Simulation summary

transition-state theory on r²SCAN+rVV10 run on clean (100) surface of TiN, reaction [C2H3O2]* + MoF6 → F* + [C2H3O2]MoF5* at a full inhibitor layer of acetic acid (bound by AcOH → C2H3O2* + ½ H2; 5.6 per nm²), less one molecule per cell,, supercell area 1.78 nm², p_gas = 10 Pa (remark: not checked against measurements; other bonds change too; with estimated vibrations) finished: log10 of the reverse rate constant in s⁻¹ (400 °C) = 11.9
r²SCAN+rVV10 run on Si(001)-2×1 with adsorbed H on all spectator sites, gain peak (mostly the antisymmetric As-H stretch of AsH2 bonded to Ge) in the infrared difference spectrum (after less before, reacting groups only, field normal to the surface, 20 cm-1 line width) of the step AsH3(g) → AsH2* + H* (at the two atoms of one dimer (bare Ge and bare Ge)), supercell cross-section 2.4 nm² (remark: the product may have lower forms) finished: harmonic wavenumber = 2166 cm-1
transition-state theory on optB88-vdW//r²SCAN+rVV10 run on bare Cu(111), reaction Ru(tmm)(CO)3 → Ru(CO)3* + tmm* (Ru(tmm)(CO)3 = tricarbonyl(trimethylenemethane)ruthenium) at a full inhibitor layer of benzotriazole (bound by benzotriazole → C6H4N3* + ½ H2; 4.7 per nm²), 1.48 nm² cell, gas at 10 Pa (remark: not checked against measurements; a surface atom is drawn up, over an unknown barrier; from a constrained structure, not a true saddle; its electronic state is in doubt; the final products' energy is unknown; with estimated vibrations) finished: log10 of the net rate per site in s⁻¹, ignoring competing reactions (150 °C) = -36.1, log10 of the net rate per site in s⁻¹, ignoring competing reactions (250 °C) = -29.3, log10 of the net rate per site in s⁻¹, ignoring competing reactions (350 °C) = -24.6
HSE06-D3//r²SCAN+rVV10 run on H2S adsorbed on AlN(0001), with three F for every four top Al atoms, coverage 1.00 per nm², intact (remark: not checked against measurements; the slab has an unscreened polarization field; a bond of the surface opens) finished: adsorption energy (negative if bound) = -1.92 eV
ωB97X-D3(BJ) run on intermediate of the gas-phase abstraction RhCl3 + CH3 → RhCl2 + CH3Cl, doublet, with both the old and the new bonds (remark: a ground state's spin is unsure) finished: entropy at 298 K and 1 bar relative to the separated reactants = -134.7 J/(mol K)
r²SCAN + a Boltzmann-Landauer line model run on polycrystalline fcc Rh interconnect line with no liner, depth-to-width ratio 2, at 295 K, specularity p = 0, grain length equal to conductor width (remark: not checked against measurements; some of the line model's inputs missed their lab checks; the functionals differ widely on the bulk resistivity) finished: total resistivity (8 nm wide trench) = 12.6 μΩ cm, total resistivity (10 nm wide trench) = 11.0 μΩ cm, total resistivity (15 nm wide trench) = 8.76 μΩ cm, total resistivity (20 nm wide trench) = 7.67 μΩ cm, total resistivity (50 nm wide trench) = 5.74 μΩ cm
r²SCAN+rVV10//rev-vdW-DF2 run on surface decomposition of SiH2Cl* to SiHCl* + H* on the Si termination of tetragonal-phase MoSi2(112) (remark: the same calculation in rev-vdW-DF2 missed its lab check; no saddle, as the path falls straight to the products) finished: energy of the proposed path's top above the adsorbed reactant = 0.35 eV
r2SCAN meta-GGA run on AuAl2 [Fm-3m], brittle cleavage parallel to the (100) crystallographic plane, fluorite-type structure, with a stepped cut in a cell of 4.25 × 8.49 Å (remark: not checked against measurements) finished: relaxed work of separation (both faces together, for the lowest structure found in r2SCAN) = 3.13 J/m²
PBE0-D3(BJ) run on gas-phase reaction Sc(OiPr)3 + NH3 → Sc(NH2)(OiPr)2 + iPrOH (remark: not checked against measurements) finished: reaction enthalpy at 298 K = 73.7 kJ/mol, reaction entropy at 298 K and 1 bar = 24 J/(mol K)
HSE06 on r²SCAN geometries run on amorphous In-Ga-Zn-O (In:Ga:Zn = 3:1:2), O atom (bonded to 2 In and 2 Zn; 3.95 Å from the defect) at interstitial H (charge +1; as a hydroxyl; nearest metals In at 2.6 Å, In at 2.7 Å, Ga at 2.9 Å, In at 3.0 Å and Ga at 3.1 Å) (remark: such values missed their lab check; a learned potential made the glass) finished: quadrupole coupling C_Q of ¹⁷O = -2.91 MHz
DD-PBE0 run on molecule of O2 occupying an interstice in an amorphous oxide of In and Ga in the atomic ratio 2:1, site bordering a void, geometry at charge 0: spin-triplet O2, both O atoms without metal bonds (remark: a learned potential made the glass; not checked against measurements, and a related check on crystals missed; one site in one model; includes a lasting rearrangement of the glass) finished: effective correlation energy U = -0.18 eV
LAK ΔSCF on r²SCAN geometries run on a-InGaZnO4, O atom (neighbours Ga at 1.94 Å (which has 5 O), In at 2.28 Å (6 O), In at 2.33 Å (5 O), Zn at 2.34 Å (5 O), In at 2.43 Å (6 O)), quenched structure 6, no defects (remark: not checked against measurements; a learned potential made the glass) finished: core-level O 1s binding-energy shift (relative to its element's mean in the defect-free film) = -0.15 eV
ωB97M-V//ωB97X-D3(BJ) run on gaseous OSiMe3⁺, rearranged, cation of: trimethylsiloxyl radical finished: ground-state spin multiplicity = 1
PBEsol + Boltzmann transport with a constant mean free path run on B2 MgTl [Pm-3m], relaxed using the r2SCAN functional (remark: not checked against measurements) finished: transverse orbital magnetoresistance Δρ/ρ (averaged over three axes, with field times mean free path at 100 T nm) = 1.6 %, transverse orbital magnetoresistance Δρ/ρ (averaged over three axes, with field times mean free path at 1000 T nm) = 40 %, longitudinal orbital magnetoresistance Δρ/ρ (averaged over three axes, with field times mean free path at 100 T nm) = 0.75 %, longitudinal orbital magnetoresistance Δρ/ρ (averaged over three axes, with field times mean free path at 1000 T nm) = 13 %
ωB97M-V//r²SCAN+rVV10 run on SiH3 adsorption complex on Si0.5Ge0.5(100)-(2x1) at an hydrogen coverage of one atom per dimer atom, molecular adsorption, coverage 0.82 nm⁻² (remark: not checked against measurements; one random arrangement of the alloy; at best metastable, as a reacted form is lower in r2SCAN+rVV10; a bond of the surface opens) finished: adsorption energy (negative if bound) = -1.03 eV
HSE06-D3(BJ)//r²SCAN+rVV10 run on aminated monoclinic HfO2(001) with bridging NH2 and OH densities of 3.8 and 3.8 nm⁻², etch step *Hf + *NH2 + HF(g) → *Hf-F + NH3(g) (HF turning NH2 into NH3), 1.06 nm^2 surface supercell (remark: not checked against measurements; a better way to the gas may need less; the surface is metastable, as it has a lower form) finished: desorption energy of the gaseous product = 1.17 eV
harmonic transition-state theory on rev-vdW-DF2 run on *(CH3)3CNH → *(CH3)3CN + *H over W(110) (remark: this method missed its lab check on barriers) finished: log10 of the forward rate constant in s⁻¹ (200 °C) = 11.5, log10 of the forward rate constant in s⁻¹ (300 °C) = 11.8, log10 of the forward rate constant in s⁻¹ (400 °C) = 12.1, log10 of the backward rate constant in s⁻¹ (300 °C, per site at unit coverages) = -0.1
DFT (PBEsol) run on bcc Mo Σ23 asymmetric GB (40.5°, (5 -14 3)/(-5 -13 6)) with an interstitial O atom, site no. 17 of 86 in order of increasing energy from a machine-learning potential, 0.66 solutes per nm² (remark: not checked against measurements) finished: segregation energy from its most stable site in bulk Mo (negative if bound) = -2.08 eV
B2GP-PLYP-D3(BJ)//ωB97X-D3(BJ) run on gas-phase dissociative electron attachment e⁻ + SiH3(hmds) → SiH3 + hmds⁻, hmds: bis(trimethylsilyl)amido (remark: not checked against measurements) finished: thermochemical threshold energy at 0 K = 2.01 eV
optB88-vdW//r²SCAN+rVV10 run on amorphous Si3N4 with 4.3 NH2 and 4.3 NH per nm², reaction [C2H3O2]* + HfCp(NMe2)3 → NMe2* + [C2H3O2]Hf(C5H5)(NMe2)2 (HfCp(NMe2)3 = (cyclopentadienyl)tris(dimethylamido)hafnium) at a full inhibitor layer of acetic acid (bound by AcOH + NH2* → C2H3O2* + NH3; 4.3 per nm²), less one molecule per cell,, 1.16 nm² cell (remark: not checked against measurements; from a constrained structure, not a true saddle; its edge-sharing tetrahedra may be unusually reactive; one patch of a glass that a learned potential made; the slab has a lower form) finished: transition-state energy (relative to the separated reactants) = 0.51 eV, activation barrier (from the adsorbed state) = 1.66 eV
LAK + Boltzmann transport with a constant mean free path run on WRh3 [P63/mmc], r2SCAN structure (remark: the same calculation in r2SCAN missed its lab check) finished: apparent carrier density from the size of the mean Hall coefficient at 295 K = 4.40 ×10²² cm⁻³, Hall mobility at 295 K per nm of mean free path = 1.34 cm²/(V s)
r²SCAN molecular dynamics run on bare anatase TiO2(101), recoil ejection of O from the surface, T = 0 K, cell area A = 1.16 nm², E_recoil = 10.32 eV, outward and ⊥ surface, O bound to 3 substrate Ti atoms, height −0.64 Å relative to the topmost atom, single trajectory finished: force pulling the O back (at 4.89 fs) = 3.44 eV/Å, force pulling the O back (at 10.25 fs) = 5.60 eV/Å, force pulling the O back (at 15.62 fs) = 5.50 eV/Å, force pulling the O back (at 23.82 fs) = 2.25 eV/Å, force pulling the O back (at 33.96 fs) = 1.57 eV/Å, force pulling the O back (at 44.33 fs) = 0.92 eV/Å
ωB97X-D3(BJ) run on gaseous FCN⁻, doublet, anion of: cyanogen fluoride finished: C-F distance = 1.566 Å, C-N distance = 1.187 Å, F-C-N angle = 128 degrees
PBE0-D3(BJ) run on gas-phase reaction Ti(NMe2)3(NEt2) → Ti(NHEt)(NMe2)3 + C2H4 (remark: not checked against measurements) finished: activation enthalpy at 298 K (one step) = 261.5 kJ/mol, activation entropy at 298 K and 1 bar (one step) = -17 J/(mol K)
RPBE//rev-vdW-DF2 run on anosovite-type Ta3N5 (remark: on a k-mesh that can miss the band edges) finished: calculated band gap = 1.31 eV
DD-r²SCAN run on monoclinic ZrO2, Se-on-O substitution, most stable configuration of each charge state (remark: not checked against measurements) finished: transition level above valence band (+2/0) = 2.64 eV, pressure coefficient of the transition level's height above the valence band (+2/0) = -28 meV/GPa, pressure coefficient of the transition level's depth below the conduction band (+2/0) = 30 meV/GPa
rev-vdW-DF2 with HSE06 band edges run on alpha-Al2O3 [R-3c], Cu at an interstitial site, each chemical potential set to the energy per atom of the pure element (remark: a lower state may be missing; not checked against measurements) finished: formation energy with Fermi level in mid gap = 5.89 eV, most stable charge with Fermi level in mid gap = 1 e
ωB97M-V//ωB97X-D3(BJ) run on gaseous CoOCl, name: chlorooxocobalt (remark: not checked against measurements) finished: vertical electron affinity = 2.91 eV, adiabatic electron affinity = 2.94 eV, anion vertical detachment energy = 3.03 eV
HISS run on SiO2/GaN(1-100) interface with a nearby nitrogen vacancy, 0.5 Å into the GaN from interface 1, total charge +2, reaction: H in the N vacancy → the vacancy + H on a nearby anion (remark: one path at one site in one model; not checked against measurements) finished: forward barrier = 2.62 eV, reverse barrier = 3.27 eV, reaction energy (final less initial state) = -0.65 eV
transition-state theory on r²SCAN+rVV10 run on bare Ru(0001), HfCl4 adsorbed on a full inhibitor layer of (dimethylamino)trimethylsilane (bound by SiMe3(NMe2) → SiC5H14N* + ½ H2; 1.9 per nm²), less one molecule per cell,, 1.57 nm² cell, gas at 10 Pa (remark: not checked against measurements; with estimated vibrations) finished: log10 of the equilibrium fractional coverage by the intact molecule, ignoring reactions (250 °C) = 0.0
HSE06 hybrid DFT run on cubic In2O3, S-on-O substitution, charge +3, spin 1/2, about C1 symmetry, nucleus: In with 5 O at 2.07 to 2.25 Å and 1 S at 2.63 Å, 2.63 Å from the atom with the most spin (remark: this charge is never the stable one; the isotropic part lacks core polarization) finished: principal ¹¹⁵In hyperfine value (smallest in size) = -88.1 MHz, principal ¹¹⁵In hyperfine value (middle in size) = -94.3 MHz, principal ¹¹⁵In hyperfine value (largest in size) = -99.4 MHz
scalar-relativistic r²SCAN run on neutral Cd atom interacting with a neutral Au atom in vacuum, most stable electronic state found finished: energy of the next electron configuration found above the lowest (0.4 Å apart) = 0.43 eV, energy of the next electron configuration found above the lowest (0.45 Å apart) = 0.97 eV, energy of the next electron configuration found above the lowest (0.5 Å apart) = 0.82 eV, energy of the next electron configuration found above the lowest (1 Å apart) = 0.29 eV, energy of the next electron configuration found above the lowest (1.1 Å apart) = 0.20 eV, energy of the next electron configuration found above the lowest (1.2 Å apart) = 0.31 eV